Task: estimate the AFQMC on cohesion (against r2SCAN) result for BaMg₂(AsO₄)₂ (R-3).
Answer: AFQMC correction to the cohesive energy 0.00 eV/atom

Q: What does PBE give for MgNi₄In (F-43m) (element: H)?
A: The average binding energy of interstitial H is 0.09 eV/atom, the volume expansion upon H insertion is 6.6 %, the hydrogen uptake in atoms per formula unit is 1, the energy above competing phases after full H insertion is 14 meV/atom and the volume increase per H atom is 5.3 Å^3.

Q: What does PBE give for SrLa₂Au₃Te₃ (P-62m)?
A: The cell volume per atom is 29.7 A^3/atom.

Q: What does r2SCAN+U give for orthorhombic perovskite CaCoO3 (Pnma)?
A: The formation energy from the elements is -1.89 eV/atom.

Q: What does PBE give for TlNdTe₂ (R-3m)?
A: The cell volume per atom is 37.1 A^3/atom.

Q: What does r2SCAN give for CaIrO3-type NaNiF₃?
A: The maximum magnetic moment on an individual atom is 1.71 μ_B, the μ_0M_s is 0.00 T and the lowest energy among non-FM spin configurations, referenced to FM is -12 meV per magnetic atom.
Measurements on NaNiF3 (perovskite, Pnma) find an ordered moment of 2.2 μB (for Ni, neutron diffraction). Measurements on NaNiF3 (phase not stated) find a saturation moment per atom of 0.0118 μB (in a saturating field, 77 K, weak ferromagnetic moment of canted antiferromagnet).

Task: estimate the r2SCAN+rVV10 result for GdOBr (P4/nmm).
Answer: calculated electronic band gap 4.22 eV

Q: What does HSEsol give for InAlSnCl₆ (Pna2₁)?
A: The magnetic moment per atom is 0.00 μB per atom.

Task: estimate the r2SCAN result for MgAgAs-type LuAuSn.
Answer: calculated hydrostatic band-gap deformation potential (∂Eg/∂ ln V) -0.71 eV, band gap pressure coefficient 7.5 meV per GPa and calculated change in the minimum direct gap per unit volumetric strain -8.50 eV

Task: estimate the an optimally tuned hybrid (PBE-based) result for CsYHgO₃ (Cmcm).
Answer: tuned short-range exact-exchange admixture 19.9 % and mean-square spread of the Wannier orbital chosen for optimal tuning 2.07 Å²

Task: estimate the r2SCAN result for Ir₃Al₂Si₄ (C2/m).
Answer: calculated electronic band gap 0.00 eV

Task: estimate the r2SCAN result for LaLu₃O₆ (Pmc2₁).
Answer: density 9.10 g/cm^3, energy relative to the most stable decomposition products 71 meV/atom and cohesive energy Ec 7.15 eV/atom